Simulation summary

RPBE at r2SCAN's lattice gives an Al-for-Y substitution paired with a N-for-O substitution (AlY–NO) in C-type Y2O3 (charge 0, C1 symmetry) an average Al–O bond length over 3 bonds to the defect Al of 1.875 Å and a N–Al bond length at the defect of 1.945 Å.

HSE06 predicts that an Au-for-B substitution (AuB) in Al7BN8 (No. 8) (an ordered alloy) has a zero-phonon line energy E_ZPL for capture of an electron by the defect with charge -1 of 2.75 eV, a Franck–Condon relaxation energy on electron trapping by the -1 charge state of 0.72 eV, an avg. phonon energy (e⁻ capture at q = -1) of 75 meV, a lower bound on the electron–phonon coupling strength (Huang–Rhys S) for electron capture at defect charge -1 of 9.6, a classical barrier for nonradiative electron capture in the -1 charge state of 1.42 eV and a luminescence peak if a centre of charge -1 captures an electron radiatively of 2.03 eV.

LAK on r2SCAN geometries predicts that an O atom (bonded to 3 Ga; 3.58 Å from the defect) at an O vacancy (charge 0; the missing O was bonded to 1 In and 2 Zn; nearest metals Zn at 1.6 Å, In at 1.6 Å, Zn at 1.9 Å, Ga at 3.4 Å and Ga at 3.6 Å) in a-In–Ga–Zn–O with cation ratio In:Ga:Zn = 1:2:1 (remark: such values missed their lab check; a learned potential made the glass) has an oxygen-17 quadrupolar coupling C_Q of 4.01 MHz.

DD-PBE0 on HSE06 geometries predicts that a N-for-O substitution paired with an Y-for-Ti substitution (NO–YTi) in anatase TiO2 (charge +1, spin 1/2, about Cs symmetry, nucleus: Y with 5 O at 2.12 to 2.26 Å and 1 N at 2.42 Å, part of the defect, 2.42 Å from the atom with the most spin) (remark: the isotropic part lacks core polarization) has an isotropic hyperfine constant a of yttrium-89 of 4.00 MHz and an A_dip(⁸⁹Y) (A∥ = A_iso + 2A_dip) of -0.54 MHz.

PBEsol on HSE06 geometries gives a F-for-O substitution paired with a N-for-O substitution (FO–NO) in ferroelectric orthorhombic HfO2 (charge +1, spin 1/2, on the O site with 3 Hf at a mean 2.10 Å and the O site with 3 Hf at a mean 2.10 Å, about C1 symmetry, nucleus: Hf with 5 O at 2.03 to 2.20 Å, 1 N at 2.16 Å and 1 F at 2.34 Å, 2.16 Å from the atom with the most spin) (remark: the electron may be partly the host's own; the isotropic part lacks core polarization) an A_iso(¹⁷⁷Hf) of -13.7 MHz and a dipolar ¹⁷⁷Hf hyperfine coupling constant T (A∥ = a_iso + 2T) of -0.62 MHz.

PBEsol on rescaled r2SCAN geometries predicts that an isolated 0.18 nm thick (100) slab of Mo3Si (No. 223) (1 atomic layer, both faces Mo/Si-terminated, 300 K, current along the more conductive in-plane <100> axis) (remark: not checked against measurements; partly reconstructed from the ideal cut; functionals differ widely on its moments; very sensitive to the Fermi level) has a ballistic conductance per unit width at E − EF = -0.2 eV of 3.37 G₀/nm, a ballistic conductance per unit width at E − EF = -0.1 eV of 2.07 G₀/nm, a ballistic conductance per unit width at E − EF = +0.1 eV of 1.91 G₀/nm and a ballistic conductance per unit width at E − EF = +0.2 eV of 3.60 G₀/nm.

PBEsol predicts that the band of the antisymmetric deformation of CH3 bonded to N (mixed with the umbrella of CH3 bonded to N; 17 modes per cell) at the reacting site after the step Hf(NMe2)4 → Hf(NMe2)3* + NMe2* on clean AlN(10-10) (0.9 nm² cell) (remark: not checked against measurements; the product may have lower forms; rough, from few k-points) has an IR intensity per cell summed over both in-plane directions of 240 km/mol.

r2SCAN+rVV10 predicts that o-ZrO2 (Pca2₁, polar) with 3.12% of O sites vacant and uncompensated ((111) film at -2% biaxial strain, Zr32O62 cell, uniform polarization reversal through the tetragonal structure) (remark: not checked against measurements) has an activation barrier for ferroelectric switching of 38.0 meV per formula unit, a total energy change on polarization reversal with the dopant configuration frozen of -2.2 meV per formula unit, a half the switched polarization along c of 61.1 μC cm⁻² and a spontaneous polarisation normal to the film surface, Ps,⊥ of 36.5 μC cm⁻².

PBEsol predicts that the band of the antisymmetric deformation of CH3 bonded to Mo and Si (mixed with the umbrella of CH3 bonded to Mo and Si; the lower in wavenumber of 2 such; 2 modes per cell) at the reacting site before the step F* + SiMe3* → SiMe3F (earlier: SiMe3F dissociates at its bond to F) on adsorbate-free Mo(110) (1.1 nm² cell) (remark: not checked against measurements) has an IIR per cell (E ⊥ surface) of 0.3 km/mol.

r2SCAN on HSE06 geometries gives an Al-for-Si substitution (AlSi) in zircon-type ZrSiO4 (charge +1, spin 1, about C2 symmetry, nucleus: O with 1 Si at 1.63 Å and 2 Zr at 2.15 to 2.28 Å, 2.78 Å from the atom with the most spin, mean of 2 alike) (remark: a lower, rearranged state exists; in a test radical the isotropic part was over 25% off the all-electron value) a ¹⁷O Fermi contact term of -3.28 MHz and an anisotropic ¹⁷O hyperfine coupling constant b (A∥ = a + 2b) of -4.02 MHz.

r2SCAN gives an In atom (bonded to 5 O and 2 H; to 6 O without the defect; 2.04 Å from the defect) at an O vacancy holding two H (charge 0; as two H on metals; the missing O was bonded to 2 In and 2 Ga; nearest metals In at 1.9 Å, Ga at 2.1 Å, In at 2.1 Å, Ga at 2.9 Å and Ga at 3.4 Å) in a-In-Ga-O (cation ratio In:Ga = 2:1) (remark: such values missed their lab check, which had only other elements; a learned potential made the glass; includes a lasting rearrangement of the glass) an indium-115 quadrupolar coupling C_Q of 192 MHz and a quadrupolar asymmetry parameter ηQ of 0.72.

HSE06 gives a Pt interstitial defect (Pt_i) in alpha-Al2O3 (charge +1, spin 1/2, about C1 symmetry, nucleus: O with 3 Al at 1.86 to 1.94 Å and 1 Pt at 2.02 Å, 2.02 Å from the atom with the most spin) a ¹⁷O Fermi contact term of -40.7 MHz, an anisotropic ¹⁷O hyperfine coupling constant b (A∥ = a + 2b) of -16.4 MHz, an electric quadrupole interaction constant eQV_zz/h of O-17 of -4.36 MHz, an electric field gradient asymmetry parameter of 0.47, a spin density integrated over the atom's Voronoi cell of 0.088 electrons and a site-projected net spin of s character (PAW sphere) of 0.005 electrons.

r2SCAN+rVV10 gives sphalerite-type GaN with Fe occupying 8.33% of the cation sublattice (stress-free, one quasi-random Ga44Fe4N48 cell) (remark: an electronic state is unsure) an effective coordination number (ECN) of Ga of 4.0, a mean Ga bond length of 1.944 Å, an effective coordination number (ECN) of Fe of 4.0, a mean Fe bond length of 1.963 Å, an effective coordination number (ECN) of N of 4.0 and a mean N bond length of 1.946 Å.

RPBE//r2SCAN+rVV10 gives the reaction SiH3Cl(g) → SiH2Cl* + H* (dissociative adsorption) at the two atoms of the upper terrace's last dimer (bare Si and bare Si) on otherwise H-covered Si(001)-2×1 with rebonded SB steps (4.73 nm² cell) (remark: not checked against measurements) an adsorption energy before reaction (negative if bound) of 0.20 eV and a reaction energy relative to the separated reactants of -1.74 eV.

one-shot HSE06 on r2SCAN+rVV10 orbitals and geometries predicts that an unsupported 6-cation-layer ZrO2 (010) slab cleaved from the centrosymmetric orthorhombic Pbcn phase (indexed on a 5.0 × 5.6 × 5.2 Å cell, bare) (remark: not checked against measurements; the Pbcn crystal isn't quite a minimum; it may have no barrier to the lower form; only metastable; the k-mesh can miss a band edge) has an ionisation energy (mean of both faces) of 5.32 eV, a depth of the conduction band minimum below the vacuum level, averaged over both faces of 1.21 eV and a computed E_gap (counting any surface states) of 4.1 eV.

r2SCAN predicts that an O atom (bonded to 3 Ga at 1.86 to 1.90 Å) (the lower in coupling of 2 such) in amorphous Ga2O3 (defect-free, quenched sample 8) (remark: such values missed their lab check; a learned potential made the glass) has an oxygen-17 quadrupolar coupling C_Q of 5.31 MHz and a quadrupolar asymmetry parameter ηQ of 0.28.

r2SCAN+rVV10 gives the band of the bend of OH bonded to Al and In (the higher in wavenumber of 2 such; one mode per cell) at the reacting site before the step O-H* + O-AlCl2* → (O)2AlCl* + HCl (earlier: AlCl3 monomer binds at O-H and loses Cl as HCl) on a-InGaZnO4 surface at a coverage of 6.9 OH/nm² (1.2 nm² cell) (remark: not checked against measurements; one small patch, and a learned potential made the glass; other bonds also changed, which the equation doesn't show) an IIR per cell (E ⊥ surface) of 6.7 km/mol.

RPBE//rev-vdW-DF2 predicts that CH3CH2CH adspecies on the Si termination of Mo5Si3(110) (remark: the same calculation in rev-vdW-DF2 missed its lab check) has an E_f (vs. CH4(g), H2(g)) of 2.53 eV.

optB88-vdW//rev-vdW-DF2 gives Cl transfer to the surface (SiCl4* → SiCl3* + Cl*) on the Si-terminated (112) slab of tetragonal WSi2 with a preadsorbed N layer of 7.2 atoms nm⁻² (1.24 nm² cell) (remark: the same calculation in rev-vdW-DF2 missed its lab check on clean surfaces' barriers; the surface itself rearranges; the barrier may be too high, as the path starts above the reactants' lowest state; the saddle has no imaginary mode on a rigid slab; the layer rearranges into a higher form than its reference, and a lower one may exist) an activation energy from the adsorbed reactant of 1.27 eV and a reverse activation barrier from the separately adsorbed products of 2.54 eV.

B3LYP-D4/C-PCM predicts that the first transition state in the aqueous cleavage of the Ta-O bond of TaO(OH)2-OTaO(OH)2 (a cluster model of Ta2O5) by NH2OH (by its O) (3 further explicit waters, etchant at 1 mol/L, a path on which the metal first binds the new group; at this point: Ta-O forms and H transfer) has a magnitude of the imaginary vibrational frequency of 100 1/cm and an internuclear distance of the nascent Ta–O bond of 3.206 Å.

PBEsol ΔSCF on r2SCAN+rVV10 geometries gives a Mo atom (bonded to 6 F, and to N of the surface) of intact adsorbed MoF6 on bare GaN(10-10) (coverage 1.01 per nm²) (remark: its lab check passed, but had no case like this; its calibration, in a metal, may not carry over; less sure, as electrons probably drifted into a level that the hole pulls down; functionals disagree widely; less sure for a transition metal in a compound) a Mo 3d5/2 binding energy (referenced to the vacuum level of the adsorbate-free surface, calibrated to one measured line) of 237.55 eV.

optB88-vdW on rev-vdW-DF2 geometries gives an ordered monolayer of the phosphonic acid C10H6F17O3P (R-PO(OH)2 → RPO3H* + ½ H2, R = 1H,1H,2H,2H-perfluorodecyl) on bare θ-TaN(0001), ending in Ta (3.84 molecules per nm², 2 per cell) (remark: not checked against measurements; the uncoated surface has a lower, rebuilt form; a head's P has sunk onto the metal, so it's no plain phosphonate; a packing that reacted further is lower, so the layer may not last; a proton has passed between the heads, so the equation gives their average form) a SAM formation energy per molecule vs the unfunctionalized surface and gas-phase precursor (negative if exothermic) of -4.63 eV.

PBEsol on rescaled r2SCAN geometries predicts that an isolated 2.94 nm thick (0001) slab of Ta2N (No. 164) (18 atomic layers, both faces Ta-terminated and cut 1.26 Å above the next N layer) has a DOS at EF of 0.473 states/(eV atom).

rev-vdW-DF2 gives the band of the bend of OH bonded to Si (mixed with the Si-O stretch of OH bonded to Si; the higher in wavenumber of 2 such; one mode per cell) at the reacting site before the step O-H* + O-SiCl3* → (O)2SiCl2* + HCl (earlier: SiCl4 binds at O-H and loses Cl as HCl) on a-SiO2 surface at a coverage of 4.1 OH/nm² (1.5 nm² cell) (remark: not checked against measurements; one small patch, and a learned potential made the glass) an IIR per cell (E ⊥ surface) of 50 km/mol.